DFT results

Formula & Space group & Case & Method & Remark & Step formation energy per period (chemical potentials midway between the pure elements' limits) [meV] & Step formation energy per length (chemical potentials midway between the pure elements' limits) [meV/Å] & Step formation energy per period (Ti-rich, at pure Ti's chemical potential) [meV] & Step formation energy per period (N-rich, at pure N's chemical potential) [meV] \\
\hline
titanium nitride TiN & No. 225 & open step edge running parallel to [11$\bar{2}$] on N-terminated (111) terraces, unreconstructed single-layer step, from vicinal (375) with terrace width 7.4 Å, most stable edge termination in PBEsol at midpoint chemical potentials, its lowest-coordinated atom being 3-fold coordinated N, deficient by 1 N per period relative to the bulk and terraces & LDA on rescaled PBEsol geometries & the same calculation in r2SCAN+rVV10 missed its lab check; the unreconstructed terrace may be unstable against steps & -1707 & -333.4 & -3885 & 471 \\